Within HSE06, a (10-10) slab of hexagonal La3Pt2NiSn3 [P-62m, No. 189] (slab thickness = 19.7 Å) is found to have a work function Φ of 2.81 eV.
Within PBEsol, a (11-20)-oriented slab of SrAu2Ga2Sn (ca. 9 Å thick, outermost gold exchanged for copper) is found to have a work function Φ of 3.75 eV.
Within r2SCAN, a (110) slab of cubic MgZrRuRh [F-43m, No. 216] (slab thickness = 4.5 Å) is found to have a work function Φ of 4.21 eV.
Within r2SCAN, a (010) slab of monoclinic Ti2TaMo6 [C2/m, No. 12] (slab thickness = 6.6 Å) is found to have a work function Φ of 4.76 eV.
Within r2SCAN+SOC, the (10-10) surface of La3Rh2In3 [P-62m] (13.2 Å film) is found to have a work function Φ of 2.52 eV.
A (010) slab of orthorhombic ZrCoSi [Pnma, No. 62] (slab thickness = 7.6 Å) was studied in r2SCAN+rVV10, where its work function Φ equals 4.30 eV.
A (11-20) slab of hexagonal CsPo [P63/mmc, No. 194] (slab thickness = 6.2 Å) was studied in r2SCAN (remark: doubtful), where its work function Φ equals 1.87 eV.
Within r2SCAN, a (110) film of TiMoGe4 (about 8 Å thick (on the ordered crystal's own axes), with Si for the outermost Ge) is found to have a work function Φ of 4.37 eV.
Within HSE06, a (100) slab of tetragonal FeRhCu2 [I-4m2, No. 119] (slab thickness = 3.7 Å) is found to have a work function Φ of 4.48 eV.
Within PBEsol, a (100) slab of tetragonal IrCuZnGa [I-4m2, No. 119] (slab thickness = 3.8 Å) (remark: doubtful) is found to have a work function Φ of 4.34 eV.
A (10-10) slab of hexagonal Mg3Ir2CuIn3 [P-62m, No. 189] (slab thickness = 13.2 Å) was studied in TM, where its work function Φ equals 4.15 eV.
The (100) surface of Au3In5Sb [Imm2] (9.3 Å film) was studied in r2SCAN, where its work function Φ equals 4.38 eV.